{"formula": "InB3P3As", "sg": "P3m1", "xc": "HSE06", "remark": "without LO-TO splitting", "ω_max(Γ) [1/cm]": 815}
{"formula": "Pb₄GeCSn₂", "sg": "R3m, No. 160", "xc": "PBEsol", "electronic density of states near the Fermi level (within about 0.4 eV) [states/eV per atom]": 0.357, "highest Γ-point phonon frequency of the simulation cell [1/cm]": 589.6}